| Compound | Case | Theory | Conduction band minimum below the vacuum level [eV] | experiment |
|---|---|---|---|---|
| stishovite (SiO$_{2}$) | (110) surface plane, 9.0 Å film | PBE+D3 | 4.34 | SiO2 (amorphous): electron affinity = 0.9 eV (298 K) |